Simulation summary

formula, system, functional, remark, molecular ΔE_ads (negative for binding) [eV]
amorphous SiO2 with 4.1 OH/nm², "HfCl4 adsorbed on a full inhibitor layer of butyltrihydroxysilane (bound by Si(nBu)(OH)3 + H* → SiC4H11O2* + H2O; 2.8 per nm²), 1.45 nm² cell", r2SCAN+rVV10, not checked against measurements; one patch of a glass that a learned potential made; the slab has a lower form, -1.63
clean Mo(110), "Mo(CO)6 adsorbed on a full inhibitor layer of C6H6 (bound by C6H6 → C6H5* + ½ H2; 2.6 per nm²), less one molecule per cell,, 1.54 nm² cell", r2SCAN+rVV10, not checked against measurements; the adsorbed molecule has taken so much charge that it has all but reacted, -4.88
amorphous Al2O3 with 7.2 OH/nm², "MoO2Cl2 adsorbed on a full inhibitor layer of tris(dimethylamino)(methyl)silane (bound by SiMe(NMe2)3 + H* → SiC5H15N2* + C2H7N; 1.8 per nm²), 1.11 nm² cell", HSE06-D3(BJ)//r2SCAN+rVV10, not checked against measurements; one patch of a glass that a learned potential made; the slab has a lower form, -1.27
clean Cu(111), "tricarbonyl(trimethylenemethane)ruthenium adsorbed on a full inhibitor layer of hexafluoroacetylacetone (enol) (bound by Hhfac → C5HO2F6* + ½ H2; 2.7 per nm²), 1.48 nm² cell", rev-vdW-DF2//r2SCAN+rVV10, not checked against measurements, -0.31
bare W(110), "HfCl4 adsorbed on a full inhibitor layer of butylphosphonic acid (bound by BuPO3H2 → PC4H10O3* + ½ H2; 5.4 per nm²), less one molecule per cell,, 1.48 nm² cell", optB88-vdW//r2SCAN+rVV10, "not checked against measurements; the adsorbed precursor has a lower state, perhaps behind a barrier; the reference layer relaxed to a lower form", -0.65
a-Si3N4 slab terminated by NH2 (4.3 nm⁻²) and NH (4.3 nm⁻²), "MoCl5 adsorbed on a full inhibitor layer of acetic acid (bound by AcOH + NH2* → C2H3O2* + NH3; 4.3 per nm²), 1.16 nm² cell", optB88-vdW//r2SCAN+rVV10, not checked against measurements; one patch of a glass that a learned potential made; the slab has a lower form, -0.89
clean Ru(0001), "tetraisopropoxohafnium adsorbed on a full inhibitor layer of aniline (bound by aniline → C6H6N* + ½ H2; 1.9 per nm²), less one molecule per cell,, 1.57 nm² cell", optB88-vdW//r2SCAN+rVV10, not checked against measurements, -2.39
clean (100) surface of TiN, "MoCl5 adsorbed, 1.16 nm² cell", rev-vdW-DF2//r2SCAN+rVV10, not checked against measurements, -5.69
amorphous HfO2 with no terminating surface groups, "MoCl5 adsorbed on a full inhibitor layer of aniline (bound by aniline → C6H6N* + H*; 1.7 per nm²), less one molecule per cell,, 1.19 nm² cell", HSE06-D3(BJ)//r2SCAN+rVV10, not checked against measurements; includes a rearrangement of the surface; one patch of a glass that a learned potential made; the reference layer relaxed to a lower form, -3.72
OH-terminated a-MoO3 (4.1 OH/nm²) as a model for molybdenum native oxide, "MoO2Cl2 adsorbed on a full inhibitor layer of aniline (bound by aniline + OH* → C6H6N* + H2O; 2.7 per nm²), 1.46 nm² cell", HSE06-D3(BJ)//r2SCAN+rVV10, not checked against measurements; one patch of a glass that a learned potential made, -0.87
amorphous InGaZnO4 with 6.9 OH/nm², "MoO2Cl2 adsorbed, 1.16 nm² cell", rev-vdW-DF2//r2SCAN+rVV10, not checked against measurements; one patch of a glass that a learned potential made; the adsorbed molecule has a nearly broken bond; the slab has a lower form, -1.61
"bare Si(100), with buckled dimers (p(2×2))", "methylsilane adsorbed, 1.18 nm² cell", rev-vdW-DF2//r2SCAN+rVV10, this method missed its lab check on desorption, -0.55
clean Co(0001), "HfI4 adsorbed, 0.84 nm² cell", RPBE//r2SCAN+rVV10, not checked against measurements, -1.44